Computed values

formula & system & method & remark & result \\
\hline
loss of adsorbed cyclo[CH$_2$CHCHCHCHCH] from adsorbed Ir(cyclo[CH$_2$CHCHCHCHCH])(MeCp), leaving adsorbed Ir(MeCp), on Ir(100) & - & rev-vdW-DF2 & this method missed its lab check; a bond is so stretched that an adsorbate may be little more than its pieces; an adsorbate's ring lies on the surface, and has nearly left its metal; the barrier may be too low, as DFT didn't follow the whole path & activation barrier from the adsorbed reactant 0.41 eV \\
the reaction CH3C(O)O* → CH3CO* + O* on Pt(111) & - & rev-vdW-DF2 & this method missed its lab check & activation barrier from the adsorbed reactant 1.46 eV \\
C$_2$H$_6$* → C$_2$H$_5$* + H* on the Al-terminated Ni$_2$Al$_3$(10$\bar{1}$1) surface & - & rev-vdW-DF2 & this method missed its lab check & activation barrier from the adsorbed reactant 1.05 eV; energy of the transition state relative to the gas-phase reactant 0.83 eV \\
HCOOH(ads) → HCOO(ads) + H(ads) on Ru(0001) at a C$_2$H$_5$ precoverage of 4.9 nm⁻² & supercell area of 1.02 nm² & r2SCAN+rVV10//rev-vdW-DF2 & the same calculation in rev-vdW-DF2 missed its lab check on clean surfaces' barriers; the layer has a lower arrangement that the search missed; the search may have missed a lower arrangement of the layer & activation barrier from the adsorbed reactant 0.25 eV; reverse activation barrier from the separately adsorbed products 1.73 eV; energy of the transition state less that on the clean surface, both relative to the gas 0.07 eV \\
reaction TiCpCl3* → TiCpCl2* + Cl* on Al-terminated γ-TiAl(110) precovered with 7.3 CH3 per nm² & supercell area of 1.37 nm² & RPBE//rev-vdW-DF2 & the surface itself rearranges; may include the slab's own magnetism; the layer rearranges into a lower form than its reference; counts from the reactant's rearranged layer; the reactant is unbound in this method, so this means little & activation barrier from the adsorbed reactant 1.65 eV \\
reaction (EtCp)* → CH3CH2CCHCHCHCH* on Co/Si-terminated CoSi2(110) & - & r2SCAN+rVV10//rev-vdW-DF2 & the same calculation in rev-vdW-DF2 missed its lab check & activation barrier from the adsorbed reactant 0.57 eV \\
the reaction Ni(CH2CHCH2)* → Ni* + CH2CHCH2* on Ni(111) & - & r2SCAN+rVV10//rev-vdW-DF2 & the same calculation in rev-vdW-DF2 missed its lab check & activation barrier from the adsorbed reactant 0.32 eV \\
H-H bond scission in adsorbed H$_2$ to give 2 H* on Rh(211) precovered by 5.6 Cl nm⁻² & supercell area of 1.07 nm² & r2SCAN+rVV10//rev-vdW-DF2 & the same calculation in rev-vdW-DF2 missed its lab check on clean surfaces' barriers; the slab's lower magnetic state isn't used; the top lies below the separated reactants or products & activation barrier from the adsorbed reactant -0.03 eV; reverse activation barrier from the separately adsorbed products 0.51 eV; energy of the transition state relative to the gas-phase reactant -0.47 eV; energy of the transition state less that on the clean surface, both relative to the gas 0.28 eV \\
the reaction N(CH3)2* → CH3NCH2* + H* on Al-terminated D023-ZrAl3(110) & - & RPBE//rev-vdW-DF2 & - & activation barrier from the adsorbed reactant 1.46 eV \\
splitting of surface-bound Al(N(CH$_3$)$_3$) into Al and N(CH$_3$)$_3$ adsorbates on a NiAl(100) slab terminated by a layer of aluminum & - & r2SCAN+rVV10//rev-vdW-DF2 & the same calculation in rev-vdW-DF2 missed its lab check & activation barrier from the adsorbed reactant 1.04 eV \\
dissociation of adsorbed Ta(CH$_3$)$_3$Cl$_2$ into adsorbed Ta(CH$_3$)$_3$Cl and Cl on the H-covered, Al-terminated Al$_3$Ta(110) surface (17.2 H nm⁻²) & supercell area of 1.4 nm² & rev-vdW-DF2 & this method missed its lab check on clean surfaces' barriers; the surface itself rearranges; the layer rearranges into a higher form than its reference, and a lower one may exist; the barrier may be too high, as the path starts above the reactants' lowest state; the search may have missed a lower arrangement of the layer; may include a further rebuilding of the surface & activation barrier from the adsorbed reactant 0.79 eV \\
reaction Ti(N(CH3)2)3(Cp)* → Ti(N(CH3)2)2(Cp)* + N(CH3)2* on Si-terminated C54-TiSi2(111) precovered with 13.2 H per nm² & supercell area of 1.82 nm² & r2SCAN+rVV10//rev-vdW-DF2 & the same calculation in rev-vdW-DF2 missed its lab check on clean surfaces' barriers; the surface itself rearranges; the layer rearranges into a lower form than its reference; counts from the reactant's rearranged layer; the top may be too high, as its layer is in a higher form than the reactant's; the search may have missed a lower arrangement of the layer; may include a further rebuilding of the surface & activation barrier from the adsorbed reactant 0.93 eV \\
reaction Mo((CH3)3CN)2(N(CH3)2)2* → Mo((CH3)3CN)2(CH3NCH2)(N(CH3)2)* + H* on Mo(321) precovered with 7.8 H per nm² & supercell area of 1.67 nm² & optB88-vdW//rev-vdW-DF2 & the same calculation in rev-vdW-DF2 missed its lab check on clean surfaces' barriers & activation barrier from the adsorbed reactant 0.86 eV; energy of the transition state relative to the gas-phase reactant -3.21 eV \\
the reaction SiHBr3* → SiHBr2* + Br* on Si-terminated Mo5Si3(110) & - & rev-vdW-DF2 & this method missed its lab check & activation barrier from the adsorbed reactant 0.33 eV; energy of the transition state relative to the gas-phase reactant -0.20 eV \\
reaction Mo(cyclo[CCHCHCHCH])(Cp)* → Mo(Cp)* + cyclo[CCHCHCHCH]* on Mo/Si-terminated tetragonal MoSi2(110) & - & optB88-vdW//rev-vdW-DF2 & the same calculation in rev-vdW-DF2 missed its lab check; an adsorbate's ring lies on the surface, and has nearly left its metal; the saddle has no imaginary mode on a rigid slab & activation barrier from the adsorbed reactant 0.81 eV \\
reaction Cu(hfac)(cod)* → Cu(hfac)* + cod* on Al-terminated θ-CuAl2(001) precovered with 15.9 Al per nm² & 1.83 nm² cell, cod: 1,5-cyclooctadiene, hfac: hexafluoroacetylacetonate & r2SCAN+rVV10//rev-vdW-DF2 & the same calculation in rev-vdW-DF2 missed its lab check on clean surfaces' barriers; the surface itself rearranges; the saddle has no imaginary mode on a rigid slab & activation barrier from the adsorbed reactant 0.55 eV \\